DFT results

When the (100) surface of SrRuO3 (Cm) (ending in Ru over Sr, from the bulk band edges) is calculated with hybrid DFT (HSE06), the E_vac − E_CBM is 3.8 eV.
We ran DFT (r2SCAN) on a (101̄) slab of monoclinic Sc₅S₆ (No. 12) (Sc₅S₆ termination above Sc₅S₆) and found that its mean in-plane tensile surface stress is 1.5 N/m.
When the neutral point defect V_Ba in triclinic Ba₂B₁₀O₁₇ (No. 2) (Wyckoff 2i, x = 0.23, y = 0.48, z = 0.21, barium-rich growth) is calculated with DFT (r2SCAN), the unrelaxed defect formation energy is 12.21 eV and the Δμ_tot is 2 μB.
We ran r2SCAN+rVV10 on a (001) slab of orthorhombic Au₂BaSiTe₄ (No. 23) (AuTe₂ termination above BaSi, from the bulk band edges) and found that its E_vac − E_CBM is 4.5 eV.
We ran r2SCAN with HSE06 band edges on the point defect Si_P in monoclinic CuSi₂P₃ (No. 9) (lattice site 4a (0.12 0.25 0.88), growth environment most favourable for its incorporation) and found that its ΔHf (EF = E_VBM + Eg/2) is 0.49 eV.
We ran DFT (r2SCAN) on a substitutionally disordered alloy of SrMoₓCr₁₋ₓO₄ (x = 0.5) (No. 88) and found that its volume per atom is 14 Å^3/atom.
We ran r2SCAN with HSE06 band edges on the point defect In_Bi in orthorhombic perovskite InBiO₃ (No. 33) (remark: further charges may be stable) and found that its 0–0 transition energy for hole capture starting from charge state -2 is 2.98 eV, its reorganisation energy λ for hole capture by a centre of charge -2 is 1.02 eV, its avg. phonon energy (h⁺ capture at q = -2) is 42 meV, its lower limit of the Huang-Rhys parameter for hole capture at q = -2 is 24.5, its classical nonradiative hole-trapping barrier (defect charge -2 before capture) is 0.94 eV and its peak photon energy emitted if hole capture by the -2 charge state is radiative is 1.96 eV.
When the (Si_Sc–V_O) defect complex in bixbyite Sc₂O₃ is calculated with hybrid DFT (HSE06), the metastable (2−/3−) thermodynamic transition level above the valence band edge is 5.03 eV and the metastable (2−/3−) thermodynamic transition level below the conduction band edge is 0.66 eV.
When a (111) slab of cubic Fe₄TaHf (No. 216) (3 Fe termination above Ta) is calculated with DFT (r2SCAN), the E_vac − EF is 4.6 eV.
We ran DFT (r2SCAN) on a (0001) slab of hexagonal SnNi₃ (SnNi3 termination above SnNi3) and found that its E_vac − EF is 4.8 eV.
When tetragonal Zr₄HfN₄ (No. 87) is calculated with DFT (r2SCAN), the E_f is -1.7 eV atom⁻¹.
When a (101) slab of tetragonal Ag₅Y₄Ca (No. 123) (YAg termination above YAg and CaAg) is calculated with DFT (r2SCAN), the perpendicular relaxation of the outermost silver atoms away from the slab's central plane is -0.08 Å and the perpendicular relaxation of the outermost yttrium atoms away from the slab's central plane is -0.22 Å.
We ran DFT (r2SCAN) on the (100) surface of GdTl3 (Pm-3m) (ending in GdTl over 2 Tl) and found that its E_vac − EF is 3.4 eV.
When arsenic dissolved at low concentration in orthorhombic TiSi (No. 63) is calculated with DFT (r2SCAN) (remark: it replaces Si; with a chemical potential of -0.54 eV for the replaced atom), the E_sol relative to the pure solute element is -0.20 eV.
When a (001) slab of orthorhombic NiTmGe (No. 62) (Tm termination above NiGe) is calculated with DFT (r2SCAN), the E_vac − EF is 3.0 eV.
When a (101) slab of orthorhombic SnNi₂Pr₂ (No. 71) (Pr termination above 2 Ni) is calculated with DFT (r2SCAN), the E_vac − EF is 2.4 eV.
We ran r2SCAN with HSE06 band edges on S on O's site in Ca4P6O19 (P-1) (site 2i at 0.18 0.97 0.44, in the growth that favours it most) and found that its ΔEf(q = +2) with the Fermi energy at the VBM is -1.43 eV, its ΔEf(q = +1) with the Fermi energy at the VBM is -0.49 eV, its ΔEf(q = 0) with the Fermi energy at the VBM is 0.92 eV and its ΔEf(q = -2) with the Fermi energy at the VBM is 10.14 eV.
When interstitial H in α-Mg3Bi2 (P-3m1) is calculated with r2SCAN+rVV10 with HSE06 band edges, the (0/−) thermodynamic transition level above the valence band edge is 0.00 eV and the (0/−) thermodynamic transition level below the conduction band edge is 0.24 eV.
We ran DFT (r2SCAN) on a (101̄1) slab of hexagonal Pd₅Ba (No. 191) (BaPd₂ termination above Pd) and found that its E_vac − EF is 3.3 eV.
We ran DFT (r2SCAN) on the (11-1) surface of Ba3Y2Cu2PtO10 (C2/m) (ending in O over BaCu, from the bulk band edges) and found that its E_vac − E_CBM is 2.7 eV.
We ran DFT (r2SCAN) on the neutral point defect V_Eu in cubic Eu₄LiB₃N₆ (No. 229) (under europium-rich conditions) and found that its ΔEf is 1.7 eV.
We ran r2SCAN+U on a (010) slab of triclinic MoZr₂O₆ (No. 2) (Zr termination above O) and found that its occupied surface-state energy relative to the VBM is 0.67 eV and its mean in-plane tensile surface stress is -0.1 N/m.
When the (311) surface of DyPtSb (F-43m) (ending in half a plane of Pt over Dy, from the bulk band edges) is calculated with hybrid DFT (HSE06) (remark: 4f levels left out), the valence band maximum below the vacuum level is 2.9 eV.
We ran CCSD(T) embedded in RPA+ on migration of the S_O–V_O pair in α-quartz GeO₂ (q=0) (remark: The program warned of excitonic_instability at the lowest form or on the highest hop, so an electronic state may not be the lowest; At the highest saddle the closed shell isn't the lowest electronic state; A doubles amplitude reaches 0.18, so one determinant may be a poor start; this method missed its lab check) and found that its Em along [0 0 1] is 3.68 eV.
When the point defect Al_Zn in orthorhombic ordered Cd₀.₂Zn₀.₈Te₀.₈Se₀.₂ (No. 44) (4d site at (0, 0.4, 0.03), at the chemical potential limit giving the lowest defect formation energy) is calculated with r2SCAN+rVV10 with HSE06 band edges, the ΔEf(q = +1) with the Fermi energy at the VBM is -0.77 eV, the ΔEf(q = 0) with the Fermi energy at the VBM is 1.25 eV and the ΔEf(q = -1) with the Fermi energy at the VBM is 3.55 eV.
When a (110) slab of cubic SrN₂O₆ (No. 205) (half a plane of O termination above NO₂) is calculated with DFT (r2SCAN), the perpendicular relaxation of the outermost oxygen atoms away from the slab's central plane is 0.49 Å.
When the point defect Zr_La in tetragonal PtLa₂BaO₅ (No. 127) is calculated with hybrid DFT (HSE06) (remark: further charges may be stable), the (+/−) thermodynamic transition level above the valence band edge is 2.74 eV, the (+/−) thermodynamic transition level below the conduction band edge is 0.93 eV, the (−/3−) thermodynamic transition level above the valence band edge is 2.90 eV and the (−/3−) thermodynamic transition level below the conduction band edge is 0.77 eV.
We ran r2SCAN with HSE06 band edges on the point defect Ca_Ge in triclinic CaGe₂O₅ (lattice site 1a (0 0 0), growth environment most favourable for its incorporation) and found that its ΔHf (EF = E_VBM + Eg/2) is 3.51 eV.
When Hᵢ migration in orthorhombic Si₂N₂O (No. 36) (q=-1) is calculated with hybrid DFT (HSE06), the Em along [0 1 0] is 0.92 eV.
We ran r2SCAN+rVV10 on a (213̄4) slab of rhombohedral ordered BaSe₀.₅S₀.₅ (No. 166) (Ba₂SeS termination above Ba₂SeS, from the bulk band edges) and found that its valence band maximum below the vacuum level is 4.6 eV.
When the point defect Se_Ga in chalcopyrite GaCuSe₂ (No. 122) is calculated with r2SCAN with HSE06 band edges, the 0–0 transition energy for hole capture starting from charge state -1 is 0.85 eV, the reorganisation energy λ for hole capture by a centre of charge -1 is 0.11 eV, the peak photon energy emitted if hole capture by the -1 charge state is radiative is 0.73 eV and the emission FWHM at room temperature for hole capture in charge state -1 is 0.18 eV.
When the (101) surface of Li2Ag4P6O18·2H2O (P-1) (ending in H over half a plane of O, Li, AgH, O and O, from the bulk band edges) is calculated with hybrid DFT (HSE06), the E_vac − E_CBM is 2.1 eV.